ZrSiO4 glass, reaction Si-O + H2 → Si-H + H-O of one molecule with one Si-O bond, representative scissile bond of 1.64 Å, attacked Si center 4-fold coordinated by O, departing O 2-fold by Si with a bond angle of 120°
functional: r2SCAN+rVV10
remark: this method missed its lab check on reaction energies; a learned potential made the glass; other bonds change too; the search is unsure in glasses with a metal
ΔE_r with respect to the isolated gas molecule and the empty glass host (exothermic if < 0): 1.73 eV

a free-standing (001) film of 6 cation layers cut from monoclinic (P21/c) ZrO2, 2×1 cell, bare, doped with 1 Sn for Zr per 54 Å² cell, dopants in the middle layers
functional: r2SCAN+rVV10
remark: not checked against measurements
effective coordination number averaged over Sn sites: 5.7
average Sn–ligand distance in the first coordination shell: 2.070 Å
average Bader charge of Sn: 2.56 e
mean per-bond change in bond vector at large distances from the dopants: 0.02 Å

otherwise hydrogen-terminated GaN(0001) surface with one substitutional magnesium atom on the nearest same-sublattice top-layer site not bonded to the reaction site, reaction NH2* + H* → NH3(g) (recombinative desorption) at two neighbouring top atoms (Ga-NH2 and Ga-H), three-quarters of the surface atoms H-terminated, A = 1.05 nm² per cell
functional: HSE06-D3(BJ)//r2SCAN+rVV10
remark: r2SCAN+rVV10 missed its lab check on barriers; its electronic state is in doubt; the surface rearranged as it relaxed
kinetic barrier, largest minimum-to-TS energy rise: 0.24 eV
reverse barrier (largest rise from a minimum to a saddle): 1.95 eV

hydroxylated (0001) surface of α-quartz SiO2 (geminal silanols, 9.7 OH/nm²), ordered monolayer of the silanetriol C6H3F5O3Si (O-H* + R-Si(OH)3 → O-Si(OH)2R* + H2O, R = pentafluorophenyl), 2.44 molecules/nm², 1 per cell
functional: rev-vdW-DF2
remark: this kind of calculation missed its lab check; the silanes aren't cross-linked
height of the monolayer's topmost atom above that of the uncoated surface, excluding hydrogen atoms: 5.8 Å

tetragonal P4mm KNbO3(001) ferroelectric capacitor with Au(001) electrodes under short-circuit boundary conditions, 16 cation planes thick, ending in NbO2 below and KO above, fcc Au strained to fit the film, abrupt single-domain model, polarized toward the top interface, planes counted from the interface that the polarization points away from
functional: r2SCAN+rVV10
remark: not checked against measurements
average cation Bader charge in cation layer 13: 2.84 e
average cation Bader charge in cation layer 14: 0.84 e
average cation Bader charge in cation layer 15: 2.82 e
average cation Bader charge in cation layer 16: 0.83 e

P GB diffusion in fcc Cu (along the Σ3(111)[1-10] STGB)
functional: RPBE
remark: the same calculation in r2SCAN missed its lab check
Arrhenius activation energy for diffusion along [1-10], including any point-defect formation term: 1.28 eV
Arrhenius activation energy for diffusion along [11-2], including any point-defect formation term: 1.28 eV
minimum activation energy over directions, referenced to bulk diffusion: -0.01 eV
lowest grain-boundary diffusion activation energy relative to bulk, including the segregation energy: -0.03 eV

reaction Ti(CH3)2Cp2* → Ti(CH3)Cp2* + CH3* on Si/Ti-terminated Ti5Si3(0001)
functional: harmonic transition-state theory on optB88-vdW//rev-vdW-DF2
remark: the same calculation in rev-vdW-DF2 missed its lab check on barriers; the program warned about an electronic state; an adsorbate's ring lies on the surface, and has nearly left its metal
log₁₀(k_−1/s⁻¹), reverse step, per site with θ = 1 for each reacting adsorbate, T = 300 °C: -20.5

freestanding (001)-oriented monoclinic Hf0.5Zr0.5O2 (P21/c) thin film with a thickness of 6 cation layers, planes alternating Hf and Zr, 2×1 in-plane supercell, unpassivated, 2 Nd substituting Hf plus 1 O vacancy per 53 Å² surface cell, dopants in the second cation layer from the lower-vacuum-level face of the undoped film
functional: r2SCAN+rVV10
remark: not checked against measurements; the doped film is only metastable; includes a move of the O vacancy to the surface
mean change on doping in the bond vectors of cation layer 1, counted from the face with the higher vacuum level before doping: 0.03 Å
mean change on doping in the bond vectors of cation layer 2, counted from the face with the higher vacuum level before doping: 0.03 Å
mean change on doping in the bond vectors of cation layer 3, counted from the face with the higher vacuum level before doping: 0.08 Å
mean change on doping in the bond vectors of cation layer 4, counted from the face with the higher vacuum level before doping: 0.21 Å
mean change on doping in the bond vectors of cation layer 5, counted from the face with the higher vacuum level before doping: 0.67 Å
mean change on doping in the bond vectors of cation layer 6, counted from the face with the higher vacuum level before doping: 0.62 Å

bare Ir(111), ordered monolayer of the thiol C6HF5S (R-SH → RS* + ½ H2, R = pentafluorophenyl), 3.14 molecules per nm², 2 per cell
functional: BEEF-vdW on rev-vdW-DF2 geometries
remark: not checked against measurements; a thicker slab probably binds a little more strongly; a ring has leant over, and binds through its carbons
energy change per molecule on reaction of the gas with the uncoated surface (negative if energy is released): -1.21 eV

HfZrO4 (Pc), Rh on Hf's site, net spin 1 μB at charge -2 and 0 μB at charge -3, in a metastable form at charge -2
functional: DD-r2SCAN + one-dimensional multiphonon theory with HSE06 coupling
remark: depends on where the coupling is taken; such values missed their lab check badly, and real capture can be far faster
direct NMP electron capture cross section, 300 K, charge state -2: 2.4e-20 cm²

initially bare Al(111), then modified (added Br: 7.3 per nm²), recoil ejection of AlBr2 from the surface, kick along the outward normal to the group AlBr2 as a whole, which has 2 Al-Br bonds to the surface and whose Al lies 1.27 Å below the highest atom, 0.83 nm² cell at 0 K
functional: r2SCAN+rVV10 on r2SCAN geometries
remark: the same calculation in r2SCAN missed its lab check on differences between elements' cohesive energies
rigid separation energy of neutral AlBr2 from the surface (no atoms relaxed): 3.39 eV

HfO2:Sn (Pca2₁, Sn on 6.25% of cation sites), film constrained in plane to the (001) net of the polar phase, biaxially strained by -2%, own lowest-energy orientation, alloy modeled by one Hf30Sn2O64 SQS
functional: PBEsol
remark: not checked against measurements
shortest pseudocubic lattice parameter: 4.917 Å
intermediate axis length of the pseudocubic unit cell: 5.129 Å
longest pseudocubic lattice parameter: 5.252 Å

cubic BN (F-43m) with Cd on 6.25% of the B sites (5.3×10²¹ cm⁻³), periodic array of neutral dopants, at the undoped r2SCAN lattice, no spin-orbit coupling
functional: HSE06 on r2SCAN geometries
remark: not checked against measurements; its carriers are neither clearly free nor bound; the valence band edge is ill-defined
ΔE_VBM (doped − undoped, lowest sublevel, maj. spin): -0.966 eV
weight of the valence band maximum (VBM) state in its lowest split level, majority spin: 41 %
majority-spin VB edge shift (doped − undoped), second-lowest split level: 0.553 eV
spectral weight of the second-lowest VBM-derived level (majority spin): 45 %

adsorbate-free GaAs(110), reaction Te(C2H5)2(g) → TeC2H5* + C2H5* (dissociative adsorption; TeC2H5 goes to the Ga atom and C2H5 to the As atom) at two bonded surface atoms (bare Ga and bare As), periodic surface cell, 1.35 nm²
functional: r2SCAN+rVV10
Te–Ga distance for the bond formed in the reaction, in the product: 2.58 Å
C–As distance for the bond formed in the reaction, in the product: 1.99 Å

silicon vacancy (V_Si) in the vicinity of the Si(001)-Si3N4 interface, Si side of interface 1, 1.2 Å in, 2×N + 2×Si bonding
functional: HSE06
remark: one site in one model; one charge is only metastable; the defect moves or rebonds away from this site; includes a wider rearrangement of the stack; its rebonding leaves an atom further out short of a bond; this method missed its lab check
(-1/-2) charge transition level above the Si VBM: 1.56 eV
CTL (-1/-2) depth below the Si CBM: -0.44 eV
Fermi level above the amorphous Si3N4 VBM at which charge states -1 and -2 have equal formation energy: 3.08 eV
E_C − E_t (-1/-2, a-Si3N4): 1.37 eV

InSb (F-43m) with Ga on 3.12% of the In sites (4.5×10²⁰ cm⁻³), periodic array of neutral dopants, at the undoped r2SCAN+rVV10 lattice, no spin-orbit coupling
functional: LAK on r2SCAN geometries
remark: not checked against measurements
conduction-band velocity normalised to the undoped value, after correction for supercell folding, at the energy to which one electron per dopant would fill the band: 1
spectral weight of the unfolded conduction band at the level corresponding to one electron per dopant: 99 %
Ga character of the conduction band at the Fermi level corresponding to one electron per dopant: 3.0 %
contribution of the replaced host atom to the conduction band before doping, at the Fermi level for one electron per dopant: 1.7 %

the aqueous half-reaction [AsO2(C2O4)(OH)]²⁻ + 2 H⁺ + 2 e⁻ ⇌ [AsO(C2O4)(OH)]²⁻ + H2O, ligand, in any protonation state: oxalate
functional: PBE0-D3(BJ)/SMD//B3LYP-D4 with no outer waters
remark: the same calculation in ωB97M-V/SMD missed its lab check; the method's mean absolute error on like measurements is 0.38 V
standard electrode potential relative to the standard hydrogen electrode (SHE): 0.45 V

Ga replacing Hf near the interface of an amorphous HfO2 layer on amorphous In3GaZn2O8, 5.8 Å from interface 1 in a-HfO2, coordinated by 6 O
functional: HSE06
remark: one site in one model; involves a charge at which the stack's own anions bond to each other; this method missed its lab check
Fermi level above the amorphous In3GaZn2O8 VBM at which charge states +1 and -1 have equal formation energy: 0.89 eV
E_C − E_t (+1/-1, a-In3GaZn2O8): 1.37 eV
Fermi level above the amorphous HfO2 VBM at which charge states +1 and -1 have equal formation energy: 1.36 eV
E_C − E_t (+1/-1, a-HfO2): 4.19 eV

O_i near the Al2SiO5/GaN(0001) interface, 0.0 Å into the amorphous Al2SiO5 from interface 2, the N face, (000-1), of GaN against Al2SiO5, bonded to 1 Al + 3 Ga at charge +2, bonded to 1 Ga + 2 Si at charge -2
functional: HSE06
remark: one site in one model; a metastable level; includes a wider rearrangement of the stack; the defect moves or rebonds away from this site; its depth differs with its charge; this method missed its lab check; includes rebonding
mass-weighted displacement ΔQ between charge states +2 and +1: 22.6 amu^½ Å

reaction Co(iPr-amd)2(g) + 2 SiHCl3(g) → CoSi(s) + 2 CH3CH(CH3)NC(CH3)NC(CH3)CH3(g) + SiCl4(g) + H2(g) + 2 HCl(g), iPr-amd: N,N'-diisopropylacetamidinate
functional: optB88-vdW//rev-vdW-DF2
remark: this method missed its lab check, putting depositions too far uphill
electronic reaction energy ΔE_r: 1.25 eV
thermodynamic driving force as ΔG of reaction at 200 °C, each gas at 1 bar: -1.25 eV
thermodynamic driving force as ΔG of reaction at 300 °C, each gas at 1 bar: -1.70 eV
thermodynamic driving force as ΔG of reaction at 400 °C, each gas at 1 bar: -2.15 eV

amorphous multicomponent oxide with In, Ga and Zn cations in a mole ratio of 2:3:1, Zn atom (neighbours O at 2.02, 2.06, 2.08 and 2.18 Å; H at 1.69 Å; nearest metal In at 3.21 Å; 1.69 Å from the defect) at an O vacancy holding one H (charge -1; as H on metal; the missing O was bonded to 1 In, 1 Ga and 1 Zn; nearest metals In at 1.8 Å, Zn at 2.1 Å, Ga at 2.3 Å, In at 3.2 Å and In at 3.3 Å)
functional: LAK ΔSCF on r2SCAN geometries
remark: not checked against measurements; a learned potential made the glass; it may ionize in a larger cell; metals trap two of the electrons, and in HSE06 such forms are almost never as stable as charge +1; includes a lasting rearrangement of the glass; without the cell's charged background, about 0.2 eV higher per unit of positive charge
ΔE_B(Zn 2p) with respect to the pristine-film Zn average: -0.50 eV

monoclinic ZrO2 (P21/c), iridium on the zirconium site, charge +3, spin 2, about C1 symmetry, nucleus: Ir with 6 O at 1.86 to 2.00 Å, part of the defect and with the most spin
functional: PBEsol on HSE06 geometries
remark: transition-metal guests' couplings missed their lab check; not a gapped ground state in this method; the orbital term is left out, and may be large; the isotropic part lacks core polarization
anisotropic ¹⁹³Ir hyperfine constant b (A∥ = a + 2b): 0.62 MHz

amorphous In-Ga-Zn oxide (In:Ga:Zn = 3:1:2), O atom (bonded to 1 In, 2 Ga and 1 Zn; 3.70 Å from the defect) at interstitial H (charge -1; as a hydroxyl; nearest metals Ga at 2.4 Å, Ga at 2.5 Å, In at 2.6 Å, In at 2.7 Å and Zn at 3.2 Å)
functional: r²SCAN
remark: not checked against measurements; a learned potential made the glass; it may ionize in a larger cell; metals trap two of the electrons, and in HSE06 such forms are almost never as stable as charge +1; without the cell's charged background, about 0.2 eV higher per unit of positive charge; with the core hole its sign may differ
initial-state oxygen 1s core-electron binding energy minus its mean value in the film without defects: 0.02 eV
initial-state O 1s core-level shift (CLS) from the same atom's binding energy in the pristine structure: -0.01 eV

the aqueous half-reaction [VCl5(H2O)] + e⁻ ⇌ [VCl5(H2O)]⁻
functional: r2SCAN-D4/SMD//B3LYP-D4 with no outer waters and a literature proton hydration energy
remark: the same calculation in ωB97M-V/SMD missed its lab check; the method's mean absolute error on like measurements is 0.26 V
standard electrode potential relative to the standard hydrogen electrode (SHE): 1.73 V